KMnBr3 (Pnma)
functional: r2SCAN+U+rVV10
largest altermagnetic splitting: 0.09 eV
mean altermagnetic splitting: 0.009 eV
lead of the best altermagnetic order over the best other: 3.5 meV per magnetic atom

Co2SiO4 (Fd-3m)
functional: r2SCAN+U
largest atomic moment: 2.62 μB
magnetisation: 1.03 T
lead of parallel spins over the best other order: 5.2 meV per magnetic atom
lab value: Co2SiO4 (olivine, Pnma): ordered moment 3.37 μB (single crystal, for Co, 2.5 K, Co2 site (x,1/4,z), total moment, single-crystal neutron diffraction)

caesium hexabromoniobate(V) (CsNbBr6) (C2/c)
functional: r2SCAN+rVV10
volume: 32.4 Å³ per atom

TbAgAs2 (P4/nmm)
functional: r2SCAN+rVV10
volume: 20.2 Å³ per atom

CdCl2-type cobaltous chloride
functional: r2SCAN+U
remark: the magnetic order is undecided
magnetic moment: 0.00 μB per atom

CaCoF4 (C2/c)
functional: r2SCAN+U
density: 3.92 g/cm³
energy above competing phases: 45 meV/atom

Cs2TlGaF6 (P-3m1)
functional: r2SCAN meta-GGA
formation energy: -2.79 eV per atom

Cu3Mn3O8 (Imm2)
functional: r2SCAN+U
magnetic moment: 0.57 μB per atom

Na4CoO4F (C2/m)
functional: r2SCAN meta-GGA
formation energy: -1.67 eV per atom

Zr6RuSn2 (P-3m1)
functional: r2SCAN meta-GGA
density: 7.46 g/cm³
energy above competing phases: 276 meV/atom
cohesive energy: 5.48 eV/atom
states at Fermi level: 1.06 per eV per atom

Ni2SnS2 (Pbcn)
functional: r2SCAN meta-GGA
formation energy: -0.34 eV per atom

KTlPb2S3 (Pm)
functional: r2SCAN+rVV10
density: 6.13 g/cm³
cohesive energy: 3.41 eV/atom

ScVPd2Sn2 (I-42d)
functional: r2SCAN meta-GGA
volume: 19.9 Å³ per atom

TaBeB (P-6m2)
functional: r2SCAN meta-GGA
volume: 9.9 Å³ per atom

Cu2InS3 (Cc), nonmagnetic calculation
functional: r2SCAN+rVV10
formation energy: -0.53 eV per atom

PdP2O6 (Pmna)
functional: DFT (PBE)
density: 3.36 g/cm³
energy above competing phases: -55 meV/atom
cohesive energy: 4.96 eV/atom

MnCrSeS (Cm)
functional: r2SCAN+rVV10
magnetic moment: 0.00 μB per atom

Zn3FeSe3S (Pmm2)
functional: r2SCAN meta-GGA
magnetic moment: 0.00 μB per atom

InOH (Pmn21)
functional: HSE06 hybrid DFT
computed band gap: 0.15 eV

MnO (Pbca)
functional: PBE+U
formation energy: -2.00 eV per atom
lab value: MnO (cubic, Fm-3m): formation enthalpy -385 kJ/mol (298 K)

lithium rhenate(VII) (LiReO4) (Cmcm)
functional: HSE06 hybrid DFT
computed least direct gap: 5.48 eV

K2MnBH6 (P-3m1)
functional: r2SCAN meta-GGA
density: 2.31 g/cm³
energy above competing phases: 221 meV/atom
cohesive energy: 2.64 eV/atom

ReSiB (I4mm)
functional: r2SCAN meta-GGA
bulk modulus: 285 GPa

CoSnBr5F (P21)
functional: r2SCAN meta-GGA
formation energy: -1.00 eV per atom

KTeF7 (Cmcm)
functional: r2SCAN meta-GGA
computed band gap: 3.97 eV

lithium aluminum ditelluride (LiAlTe2) (P21/c)
functional: r2SCAN+rVV10
volume: 28.2 Å³ per atom

NaGd2F7 (C2)
functional: DFT (PBE)
formation energy: -3.76 eV per atom

Ca2CoGe2 (C2/m)
functional: r2SCAN meta-GGA
density: 4.51 g/cm³
energy above competing phases: 78 meV/atom
cohesive energy: 3.86 eV/atom
states at Fermi level: 0.32 per eV per atom

MnInAs (P4/nmm)
functional: r2SCAN meta-GGA
magnetic moment: 0.00 μB per atom

KRaCl3 (Cmcm)
functional: r2SCAN+rVV10
density: 3.76 g/cm³
energy above competing phases: 48 meV/atom
cohesive energy: 3.96 eV/atom

BeCO3 (Ama2)
functional: HSE06 hybrid DFT
computed least direct gap: 8.01 eV

Ag2Au4S3 (Pnn2)
functional: HSE06 hybrid DFT
computed band gap: 1.57 eV